Q: What does ωB97M-V//ωB97X-D3(BJ) give for electron-impact cracking of IrCl3(OH) gas to IrCl3⁺ + OH + 2e⁻ (remark: not checked against measurements; a ground state's spin is unsure)?
A: The thermochemical threshold Eth(0 K) is 11.97 eV.

Q: What does CCSD(T)//ωB97X-D3(BJ) give for the gas-phase dissociative electron attachment e⁻ + Si(tBu)F2 → SiF2⁻ + tBu (remark: not checked against measurements)?
A: The thermochemical threshold Eth(0 K) is 1.17 eV.

Task: estimate the ωB97M-V//ωB97X-D3(BJ) result for the gas-phase dissociative electron attachment e⁻ + GaEt2Cl → GaEtCl⁻ + C2H5 (remark: not checked against measurements).
Answer: thermochemical threshold Eth(0 K) 1.05 eV

Task: estimate the B2GP-PLYP-D3(BJ)//ωB97X-D3(BJ) result for the dissociative attachment of a free electron to IrFCl2 (gas phase, products IrFCl⁻ and Cl) (remark: not checked against measurements).
Answer: thermochemical threshold Eth(0 K) -0.34 eV

Task: estimate the B2GP-PLYP-D3(BJ)//ωB97X-D3(BJ) result for the gas-phase dissociative electron attachment e⁻ + IrCp(SMe2) → IrCp⁻ + Me2S (remark: not checked against measurements; a ground state's spin is unsure).
Answer: thermochemical threshold Eth(0 K) 1.32 eV

Task: estimate the ωB97M-V//ωB97X-D3(BJ) result for the gas-phase electron-impact dissociative ionization SiF2(NH3) + e⁻ → F⁺ + SiF(NH3) + 2e⁻ (remark: not checked against measurements).
Answer: thermochemical threshold Eth(0 K) 23.98 eV

Q: What does r2SCAN-D4//ωB97X-D3(BJ) give for the gas-phase dissociative ionization e⁻ + Ge(OH)(Me-amd) → Ge(Me-amd) + OH⁺ + 2 e⁻ (Me-amd: N,N'-dimethylacetamidinato) (remark: not checked against measurements)?
A: The thermochemical threshold Eth(0 K) is 16.99 eV.

Q: What does r2SCAN-D4//ωB97X-D3(BJ) give for the gas-phase dissociative electron attachment e⁻ + GeCl4(NHMe2) → GeCl3(NHMe2) + Cl⁻ (remark: not checked against measurements)?
A: The thermochemical threshold Eth(0 K) is -0.40 eV.